crystal, case, functional, remark, log₁₀ of the forward rate constant kf (s⁻¹) at 200 °C, log₁₀ of the forward rate constant kf (s⁻¹) at 300 °C, log₁₀ of the forward rate constant kf (s⁻¹) at 400 °C, log10 of the backward rate constant in site⁻¹ s⁻¹ at 300 °C and unit coverages
the reaction MoO2(CH3C(O)CHC(CH2)O)(acac)* → MoO2(acac)* + CH3C(O)CHC(CH2)O* on Mo(321), acac: acetylacetonate, harmonic transition-state theory on r2SCAN+rVV10//rev-vdW-DF2, "the same calculation in rev-vdW-DF2 missed its lab check on barriers; the barrier may be far too high, as the path may not begin at the reactant's lowest pose; an earlier saddle may be higher", 4.9, 6.4, 7.4, -4.8